HSE06 ΔSCF on r2SCAN geometries run on amorphous InGaZnO4 of low density (4.75 g/cm³), Ga atom (neighbours O at 1.78, 1.88, 1.89 and 1.92 Å; nearest metal Ga at 2.97 Å; 2.87 Å from the defect) at interstitial H (charge +1; as a hydroxyl; nearest metals Ga at 2.3 Å, Ga at 2.6 Å, In at 2.7 Å, Ga at 2.9 Å and Ga at 3.1 Å) (remark: not checked against measurements; a learned potential made the glass; includes a lasting rearrangement of the glass; without the cell's charged background, about 0.2 eV higher per unit of positive charge) finished: ΔBE(Ga 2p) relative to the Ga mean in the defect-free film = 0.30 eV
LAK ΔSCF on r2SCAN geometries run on Ga2O3 in the amorphous phase, Ga atom (neighbours O at 1.79, 1.85, 1.94 and 2.07 Å; nearest metal Ga at 3.01 Å; 2.43 Å from the defect) at an O vacancy (charge +2; the missing O was bonded to 3 Ga; nearest metals Ga at 2.4 Å, Ga at 2.5 Å, Ga at 2.6 Å, Ga at 3.5 Å and Ga at 3.5 Å) (remark: not checked against measurements; a learned potential made the glass; includes a lasting rearrangement of the glass; without the cell's charged background, about 0.2 eV higher per unit of positive charge) finished: ΔBE(Ga 2p) relative to the Ga mean in the defect-free film = 1.12 eV